Computed values

## orthorhombic Pt$_{5}$Cu in Cmmm, on the lattice of Pt5Au
r²SCAN results
reflectance at 589 nm: 73.98 %
refractive index at 589 nm: 2.025
extinction coefficient at 589 nm: 4.688
refractive index at 193 nm: 1.612
extinction coefficient at 193 nm: 1.467

## AgNbWO6 in P-421m
MS2 results
reflectance at 589 nm: 21.66 %
refractive index at 589 nm: 2.741
extinction coefficient at 589 nm: 0.000
refractive index at 193 nm: 1.602
extinction coefficient at 193 nm: 1.127

## tetragonal dimanganese nitride in P4$_{2}$/mnm
GGA-PBEsol results
reflectance at 589 nm: 56.82 %
refractive index at 589 nm: 3.131
extinction coefficient at 589 nm: 3.455
refractive index at 193 nm: 1.072
extinction coefficient at 193 nm: 1.549

## tetragonal Sn$_{3}$Te in P4/mmm
WC results
reflectance at 589 nm: 82.77 %
refractive index at 589 nm: 1.757
extinction coefficient at 589 nm: 5.760
refractive index at 193 nm: 0.824
extinction coefficient at 193 nm: 2.144

## AuAg2SnBi in P3m1
SCAN+rVV10 results
reflectance at 589 nm: 80.87 %
refractive index at 589 nm: 1.605
extinction coefficient at 589 nm: 5.174
refractive index at 193 nm: 0.805
extinction coefficient at 193 nm: 1.655

## B19 TiPt, +4.5% uniaxial strain along [010]
WC results
reflectance at 589 nm: 50.42 %
refractive index at 589 nm: 3.406
extinction coefficient at 589 nm: 2.840
refractive index at 193 nm: 1.349
extinction coefficient at 193 nm: 2.460

## orthorhombic AgAu in Pmma
r²SCAN-L results
reflectance at 589 nm: 85.95 %
refractive index at 589 nm: 0.489
extinction coefficient at 589 nm: 3.421
refractive index at 193 nm: 1.203
extinction coefficient at 193 nm: 1.184

## cubic zinc dioxide, +3% uniaxial strain along [110]
BLYP results
reflectance at 589 nm: 13.20 %
refractive index at 589 nm: 2.141
extinction coefficient at 589 nm: 0.000
refractive index at 193 nm: 2.155
extinction coefficient at 193 nm: 0.556